Computed values

[r2SCAN+rVV10] Ti in place of Hf at the 180° domain wall on (010) in polar orthorhombic (Pca21) Hf0.5Zr0.5O2, with the tetragonal pattern kept and the polar layers in register, cations ordered in planes that alternate along c, charge 0, defect at (0, 0, 0) of the non-polar parent's cell, one defect per 53 Å² of wall (remark: not checked against measurements): domain-wall binding energy of the defect (positive = bound) = 0.212 eV, absolute difference in defect energy between the two domains = 0.000 eV
[r2SCAN+rVV10] magnesium replacing aluminum paired with a vacancy of nitrogen at the 180-degree domain wall on (112̄0) in wurtzite AlN, inversion boundary with armchair geometry, one defect of charge +2 per 107 Å² of boundary, on sites (0.333, 0.667, 0) and (-0.333, 0.333, 0) of the nonpolar prototype cell (remark: not checked against measurements; uncorrected for its images' field, which can attract the wall): domain-wall binding energy of the defect (positive = bound) = 0.321 eV, absolute difference in defect energy between the two domains = 0.000 eV
[r2SCAN on r2SCAN+rVV10 geometries] N_O at the 180° (213̄0) domain wall in wurtzite ZnO, stepped IDB* (a kink each 2½ cells), propagating through movement of those kinks, net defect charge -1, one defect in each 89 Å² of wall (remark: not checked against measurements; uncorrected for its images' field, which can attract the wall): domain-wall binding energy of the defect (positive = bound) = 0.033 eV, absolute difference in defect energy between the two domains = 0.000 eV
[LDA on r2SCAN+rVV10 geometries] V_O point defect at the 180° DW on (010) in o-HfO₂ (Pca2_1), with the tetragonal pattern kept and the polar layers in register, at +1% biaxial strain across the polar axis, charge +2, defect at (0.25, 0.75, 0.25) of the non-polar parent's cell, 3-fold O site, one defect per 53 Å² of wall (remark: not checked against measurements; the wall slides freely from some places; the wall is held partway through a step, so it depends on the defects' spacing; uncorrected for its images' field, which can attract the wall): domain-wall binding energy of the defect (positive = bound) = 0.569 eV
[PBEsol on r2SCAN+rVV10 geometries] Ti_Ga at the 180° (213̄0) domain wall in wurtzite GaN, stepped IDB* (a kink each 2½ cells), propagating through movement of those kinks, net defect charge +1, one defect in each 87 Å² of wall (remark: not checked against measurements; uncorrected for its images' field, which can attract the wall): domain-wall binding energy of the defect (positive = bound) = 0.192 eV, absolute difference in defect energy between the two domains = 0.000 eV
[PBEsol on r2SCAN+rVV10 geometries] Si_Hf–V_O pair at the 180° (100) DW in polar o-phase Hf₀.₅Zr₀.₅O₂ (Pca2_1), wall reversing the tetragonal pattern but preserving polar-layer alignment, cations ordered in alternating c planes, one defect pair per 51 Å² of wall, overall charge 0, nonpolar parent-cell positions (0, 0, 0) and (0.25, -0.25, 0.25), oxygen site with 3-fold coordination (remark: not checked against measurements; the defect partly reverses its neighbours; the wall slides freely from some places): domain-wall binding energy of the defect (positive = bound) = 0.360 eV
[HSE06 on r2SCAN+rVV10 geometries] pair of magnesium atoms replacing zinc at the 180-degree domain wall on (213̄0) in wurtzite ZnO, array of kinks spaced 2.5 cells apart on an IDB*, wall moves as the kinks move, defect of charge 0 with its members at (0.333, 0.667, 0) and (-0.667, -0.333, 0) of the non-polar parent cell, wall area 89 Å²/defect (remark: not checked against measurements): domain-wall binding energy of the defect (positive = bound) = 0.025 eV, absolute difference in defect energy between the two domains = 0.000 eV
[HSE06 on r2SCAN+rVV10 geometries] nitrogen vacancy located in the (112̄0) 180° domain wall of wurtzite-structure GaN, armchair-type inversion boundary, defect charge +1, wall area per defect 114 Å² (remark: not checked against measurements; uncorrected for its images' field, which can attract the wall): domain-wall binding energy of the defect (positive = bound) = 0.280 eV, absolute difference in defect energy between the two domains = 0.000 eV